First-principles data

Compound; System; Theory; Remark; ΔE relative to wurtzite [meV per formula unit]
AlN, layered hexagonal, buckling suppressed by constraint, cation-site dopants Be (16.7%) and Hf (16.7%); cell and ions relaxed to zero stress, single Al₃₂Be₈Hf₈N₄₈ SQS cell; HSE06 on r2SCAN+rVV10 geometries; not checked against measurements; 159.6
Mg/Mo co-doped rocksalt AlN with 25% Mg and 8.33% Mo on the cation sites; cell and ions relaxed to zero stress, single Al₃₂Mg₁₂Mo₄N₄₈ SQS cell; r2SCAN+rVV10; this method missed its lab check; 80.8
B-doped layered hexagonal GaN (8.33% of cation sites, layers held flat); cell and ions relaxed to zero stress, single Ga₄₄B₄N₄₈ SQS cell; LDA; not checked against measurements; 445.1
sphalerite-type GaN with Zn and Zr occupying 12.5% and 12.5% of the cation sublattice, respectively; cell and ions relaxed to zero stress, single Ga₃₆Zn₆Zr₆N₄₈ SQS cell; r2SCAN+rVV10; not checked against measurements; 5.4